At the r²SCAN level, the Cl-N pair (Cl on Cu's site and interstitial N) in Cu (Fm-3m) (108-site supercell) (remark: not checked against measurements; only an order of magnitude, with no vibrational entropy) shows an equilibrium log₁₀[c_pair/(c1 c2)] in dilute solution at 100 °C (c1 and c2 for unpaired atoms, all concentrations per host atom) of 5.4 and an equilibrium log₁₀[c_pair/(c1 c2)] in dilute solution at 400 °C (c1 and c2 for unpaired atoms, all concentrations per host atom) of 3.4.